Calculated properties

Compound & Symmetry & Method & Remark & Energy of formation [eV/atom] \\
\hline
Mg3Cd3Se2Te4 & P3m1 & DFT (LDA) & - & -0.7 \\
MgTiAuCu & F-43m & rVV10 & - & -0.3 \\
Cd2SrAs2 & P-3m1 & DFT-PBEsol & - & -0.6 \\
Ca2LaAl9 & R-3m & DFT-r2SCAN & - & -0.3 \\
TaWMoAs3 & R3 & RPA@r2SCAN & - & -0.3 \\
RuAuSn4 & P4/mmm & DFT (LDA) & - & -0.1 \\
Mg4ZnS5 & I-4m2 & DFT-HSE06 & doubtful: it includes the strain energy of another functional's geometry & -1.4 \\
AgCd2GaS4 & I-42m & DFT-PBEsol & - & -0.6 \\
TiMoCN & P-6 & DFT-HSE06 & doubtful: it includes the strain energy of another functional's geometry & -0.5 \\
CoNi2AgAl4 & P4/mmm & rev-vdW-DF2 & - & -0.4 \\
CaZn2O3 & Immm & DFT-HSE06 & - & -1.9 \\
C15 TaV2 & - & DFT-r2SCAN & - & -0.1 \\
Ga2Al4Sb3As3 & Pmm2 & DFT (LDA) & - & -0.2 \\
Si3CO8 & C2 & DFT (LDA) & - & -2.6 \\
BaPt2Zn2 & I4/mmm & DFT-HSE06 & - & -0.7 \\
Al5N2As3 & Imm2 & PET-MAD-S 1.6 (machine-learned potential) & - & -0.7 \\
Cd2Hg2ZnS5 & Imm2 & LAK & doubtful: it includes the strain energy of another functional's geometry & -0.6 \\
Rb2KAu3Bi2 & R-3m & DFT (LDA) & doubtful: it includes the strain energy of another functional's geometry & -0.3 \\
TaTi2SiC4 & P3m1 & MACE-MPA-0 (machine-learned potential) & - & -0.1 \\
BaInGeH & P3m1 & DFT-HSE06 & - & -0.5 \\
Pb2SeTe & C2/m & DFT-r2SCAN & - & -0.6 \\
Sn4ZnPbS2Te4 & Cm & PET-OMat-S (machine-learned potential) & - & -0.4 \\
Ru5Rh3 & Amm2 & DFT-HSE06 & - & 0.0 \\
CdPtNiZn & I-4m2 & DFT (LDA) & doubtful: it includes the strain energy of another functional's geometry & -0.2 \\